Computed values

rhombohedral In2Zr6C3S6(0001) surface [R-3]
functional: r2SCAN meta-GGA
work function: 4.26 eV

cubic MnGa4(110) surface [Im-3m]
functional: RPBE
adsorption energy of H by RPBE: -0.24 eV
adsorption energy of OH by RPBE: -0.49 eV
adsorption energy of H less that of OH by RPBE: 0.25 eV

Pt5SiSb [P4/mmm]
functional: r2SCAN meta-GGA
density: 16.55 g/cm³
cohesive energy: 5.53 eV/atom
states at Fermi level: 0.43 per eV per atom

orthorhombic lanthanum orthovanadate [Pbcn]
functional: r2SCAN meta-GGA
net moment: 0.00 μB per atom